r2SCAN meta-GGA predicts that an ordered In$_{0.5}$Ga$_{1.5}$O$_3$(100) slab in Cm has a surface energy of 0.63 J/m2.

r²SCAN0 predicts that CsPr2LuRe2O12 in R-3 has a volume of 18.6 Å³/atom.

r2SCAN meta-GGA predicts that HgZn$_2$SbI$_3$ in Pmm2 has an electronic permittivity by r2SCAN of 6.44.

r²SCAN+U predicts that MgTiTeO$_6$ in P4$_2$nm has a mean linear thermal expansion at 300 K in the full quasi-harmonic approximation by r2SCAN+U of 5.5 10⁻⁶/K, a share of the positive part of the expansion at 300 K that modes with a negative Grüneisen parameter cancel, by r2SCAN+U of 2 % and a ratio of the lattice thermal conductivity to the linear expansion at 300 K in r2SCAN+U of 2.65 MW/m.

r2SCAN meta-GGA gives AlOF in P-6m2 a formation energy of -3.44 eV/atom.

AMSET without the carriers' screening of phonons (r²SCAN's bands fitted to HSE06's, with spin-orbit coupling) predicts that LiBiSe2 in R-3m (temperature: 300, bands: hse06, carriers: holes, doping: 19) has a Seebeck coefficient with 10¹⁹ holes per cm³ at 300 K by AMSET of 258 μV/K, a peak power factor with holes at 300 K by AMSET of 3.7 μW/(cm K²), a peak power factor with holes at 300 K by AMSET along the best axis of 5.7 μW/(cm K²), a ratio of the best axis's peak power factor with holes at 300 K by AMSET to the worst axis's at that doping of 2.1 and a peak figure of merit with holes at 300 K for an assumed lattice of 0.09.

HSE06 with spin-orbit coupling predicts that YTcB$_2$ in Pnma has a band gap by HSE06 with spin-orbit coupling of 0.00 eV and an inversion energy by HSE06 (negative if inverted) of -0.09 eV.

r2SCAN meta-GGA predicts that Cs$_2$Ni$_2$W$_3$O$_{12}$ in P2$_1$3 has a bulk modulus of 52 GPa.

r²SCAN with the coupling to phonons gives Na$_2$Pt$_3$P in R-3m a Sommerfeld coefficient γ in r2SCAN of 5.64 mJ/(mol K²).

r2SCAN meta-GGA predicts that the (311) surface of Co7ZnB4 in Amm2 has a surface energy of 2.37 J/m2.

Boltzmann equation in r²SCAN, with O's mass set to 48 gives zinc-blende ZnO (temperature: 300, mass of: O, mass: 48.0) a share of the lattice thermal conductivity that is tunnelling between modes at 300 K by the Boltzmann equation in r2SCAN, with one element's mass changed of 0.62 %, a share of the heat-carrying phonons' scattering that is by four-phonon collisions at 300 K by the Boltzmann equation in r2SCAN, with one element's mass changed of 13.2 %, a free path beyond which half of the heat is carried at 300 K by the Boltzmann equation in r2SCAN, with one element's mass changed of 50.9 nm, a lattice thermal conductivity along a at 300 K by the Boltzmann equation in r2SCAN, with one element's mass changed of 37.71 W/(m K), a lattice thermal conductivity along b at 300 K by the Boltzmann equation in r2SCAN, with one element's mass changed of 37.71 W/(m K) and a lattice thermal conductivity along c at 300 K by the Boltzmann equation in r2SCAN, with one element's mass changed of 37.71 W/(m K).

r²SCAN+rVV10 gives Tl$_4$CaTe$_7$ in P4/mbm (no spin) a formation energy of -0.43 eV/atom.

r2SCAN meta-GGA gives Ho$_7$FeNi$_8$Sb$_8$ in F-43m a volume of 20.3 Å³/atom.

LDA against the same mixture relaxed again gives HgGa$_2$O$_4$ in Fd-3m (compare: mixture) an energy in LDA above the mixture of its competing phases of 20 meV per atom.

HSE06 hybrid DFT predicts that Cu2Al2Te3Se in C2 has a computed least direct gap of 2.05 eV.

a fit to the RPA's screening (on r²SCAN's bands) gives NaCuInAlTe4 in I-4 an inverse range of the screening of 1.11 Å⁻¹.

r²SCAN+rVV10, at 0 K, by one route gives K4CuIn5Se10 in P-1 a spontaneous polarisation of 0 μC/cm².

r2SCAN meta-GGA gives V$_2$Fe$_4$GeSi in R-3m a density of 7.68 g/cm³, an energy above competing phases of 35 meV/atom, a cohesive energy of 4.82 eV/atom and a states at Fermi level of 0.35 per eV per atom.

TASK predicts that BaNb$_2$O$_6$ in R3m has a computed excess of the least direct gap over the band gap in TASK of 0.00 eV.

r2SCAN meta-GGA gives PtSnO$_4$ in Pmn2$_1$ (temperature: 300) a mean lattice thermal conductivity with one isotope of each element at 300 K by the Boltzmann equation in r2SCAN of 32.15 W/(m K), a share of the heat-carrying phonons' scattering that is by four-phonon collisions at 300 K by the Boltzmann equation in r2SCAN of 5.0 % and a free path beyond which half of the heat is carried at 300 K by the Boltzmann equation in r2SCAN of 84.8 nm.

HSE06 hybrid DFT predicts that Hf$_3$TiO$_2$N$_4$ in Ibca has a computed band gap of 2.68 eV.

r²SCAN with independent particles and HSE06's gap predicts that Cs$_3$Ti$_2$O$_2$Br$_7$ in Cmcm has a Abbe number of 15.2, a spread of the onset of absorption between polarisations of 0.06 eV, an electronic permittivity by independent particles of 3.38, a limiting solar efficiency of a film 500 nm thick of 1.7 % and an absorption coefficient at 589 nm of 0.00 per μm.

r²SCAN+rVV10 gives LiGaGe2N4 in I-42m (temperature: 300) a lattice thermal conductivity along c at 300 K by the Boltzmann equation in r2SCAN of 78.70 W/(m K) and a rise in the lattice thermal conductivity in r2SCAN with dispersion forces at 300 K with one isotope of each element of 14.0 %.

r²SCAN+rVV10 gives NaInSb$_4$ in F222 a magnetic moment of 0.00 μB/atom.

r2SCAN meta-GGA gives Ti$_4$OsIr$_6$Al$_4$ in P-43m a magnetic moment of 0.00 μB/atom.

r2SCAN meta-GGA predicts that MoZn$_5$ in P-3m1 has a volume of 14.2 Å³/atom.

r2SCAN meta-GGA gives Ru$_2$Rh$_2$BeSi$_2$ in Pnma a density of 9.17 g/cm³, an energy above competing phases of 63 meV/atom, a cohesive energy of 5.88 eV/atom and a states at Fermi level of 0.41 per eV per atom.

a thermal average over PBEsol's bands (fitted to HSE06's) gives InS in Pnnm a holes' conductivity mass on HSE06's bands of 0.592 mₑ.

PBEsol, from the optical spectrum gives Zr$_2$CN in Fd-3m (wavelength: 633, thickness: 10) a plasma energy of the free electrons of 6.14 eV.

r2SCAN meta-GGA gives an Ac$_3$NbO$_7$(010) slab in Cmm2 a surface energy of 1.13 J/m2.

r²SCAN+rVV10 predicts that a P$_4$O$_6$Se(111) slab in P2$_1$/c has a surface energy of 0.17 J/m2.

r²SCAN+rVV10 gives K$_{11}$In(PO$_4$)$_4$ in P1 a shear modulus of 16 GPa and a Young's modulus of 42 GPa.